We ran HSE06 ΔSCF on r2SCAN+rVV10 geometries on a C atom (bonded to O and W, and to N of the surface; one of 3 alike) of intact adsorbed W(CO)6 on clean β-Si3N4(0001) surface (θ = 0.67 nm⁻²) (remark: its lab check passed, but had no case like this; the surface is metastable, as it has a lower form; less sure, as electrons probably drifted into a level that the hole pulls down) and found that its binding energy E_b of the carbon 1s level with respect to the vacuum level of the surface without adsorbates (calibrated to one measured line) is 290.98 eV.